Simulation summary

r²SCAN+DMFT at 600 K with a fixed double counting gives Al2 B2 Fe3 (P2/m) (double counting: fixed, bands: r2scan, kelvin: 600) a resistivity's change with a tenth of the assumed scattering rate of 31 % and a paramagnet's electronic thermal conductivity at 600 K by DMFT of 6.3 W/(m K).
r²SCAN+rVV10 predicts that Ag7 Cu1 Mg8 Sb8 (C2) has an energy of formation of -0.26 eV/atom.
r²SCAN, on the structure from r²SCANh, of the electrons alone, at long wavelengths predicts that Bi2 O7 Ti1 Zr1 (P41) has a refractive index in r2SCAN of 2.338 and a birefringence in r2SCAN of 0.042.
SCAN predicts that Ba1 La1 P3 S12 Si1 Sn2 (P1) has a net moment of 0.00 μB/atom.
r2SCAN gives Be10 N2 O7 (R3m) (temperature: 300, grain: 20) a lattice thermal conductivity along c at 300 K by the Boltzmann equation in r2SCAN of 57.63 W/(m K).
r2SCAN gives NaCl-type germanium arsenide a net moment of 0.00 μB/atom.
r2SCAN predicts that Ag2 Cd1 Ge1 S4 (P-42m) has a density of 4.76 g/cm³, an energy above competing phases of 32 meV/atom and a cohesive energy of 3.23 eV/atom. In experiments on Ag2 Cd1 Ge1 S4 (orthorhombic, Pmn2_1, Pmn21), the density is 4.8334 g/cm³ (X-ray density).
r2SCAN gives the Cu1 Hf1 Zr1 (101) surface (Fmmm) a surface energy of 1.86 J/m2.
r2SCAN predicts that Sc2HfB6 (R-3m) has an energy of formation of -0.97 eV/atom.
r²SCAN+D4 predicts that Ag1 Li1 Se1 (P4/mmm) has a net moment of 0.00 μB/atom.
r2SCAN gives Co1 Ni4 (I4/m) a volume of 10.5 Å³/atom.
r²SCAN+U predicts that RuWO4 (P21212) has a net moment of 0.00 μB/atom.
r²SCAN+rVV10, from the Fermi surface predicts that Sc1 Te3 (Cmcm) has a mean plasma frequency of 6.10 eV.
r2SCAN gives Ca6 Li2 O11 Sc4 (P-3m1) a contrast of the reflectance between polarisations at 555 nm of 1 points.
r²SCAN+U predicts that Bi2Ti2O7 (bismuth pyrotitanate) (P212121) has a density of 7.28 g/cm³ and an energy above competing phases of 13 meV/atom.
SCAN gives Cr3 Te5 (Pm-3m) a volume of 25.6 Å³/atom.